First-principles data

- the gas-phase reaction HfCl3(StBu) → HfCl3(SH) + Me2C=CH2: ωB97M(2)//PBE0-D3(BJ) (remark: not checked against measurements) activation enthalpy at 298 K (one step) 170.9 kJ/mol